DFT results

| Compound | Symmetry | System | Theory | Result |
|---|---|---|---|---|
| InAl5P6 | Pmm2, no. 25 | - | DFT (PBEsol) | calculated smallest direct gap 1.283 eV |
| Mo2SSe3 | - | sheet, -1.5% biaxial strain in its plane | rSCAN | hole mass (harmonic mean over directions) 0.642 m_e; energy relative to the unstrained cell 7.262 meV/atom; mean in-plane stress, positive in tension -2.422 N/m |